We ran r²SCAN on ZrN (space group Fm-3m) (under a constant hydrostatic tension of 2 GPa, in shear on (110) along [1-10], other stresses relaxed, stress and strain counted from the hydrostatic state) (remark: past the first instability in r2SCAN) and found that its ΔV/V0 at shear strain γ = 14% is 3.1 %, its ΔV/V0 at shear strain γ = 17.5% is 4.7 %, its ΔV/V0 at shear strain γ = 21% is 6.6 % and its ΔV/V0 at shear strain γ = 24.5% is 8.6 %.
We ran r²SCAN on cubic CdTe (space group F-43m, no. 216) (shear plane (001), shear direction [100], remaining stresses zero) and found that its ΔV/V0 at shear strain γ = 28% is -6.3 %.
When an ordered alloy with Ta substituting for 1 of 16 Ru atoms in Ru (space group P63/mmc, no. 194) (neutral Ru15Ta supercell, space group P-6m2, uniaxial tension along [0001], all other stress components relaxed) is calculated with r²SCAN (remark: run without spin, though a magnetic state lies lower at the highest stress), the volume change at 11.2% tensile strain is 6.7 %, the volume change at 12.5% tensile strain is 7.3 % and the volume change at 15% tensile strain is 8.6 %.
We ran r²SCAN on cubic Al3Sc (space group Pm-3m, no. 221) (L12 phase, under P = −2 GPa, tensile loading along [100], remaining stress components relaxed, stress and strain referred to the hydrostatic state) and found that its volume change at 1% tensile strain is 0.7 %, its volume change at 2.5% tensile strain is 1.8 %, its volume change at 5% tensile strain is 3.7 %, its volume change at 7.5% tensile strain is 5.6 % and its volume change at 10% tensile strain is 7.3 %.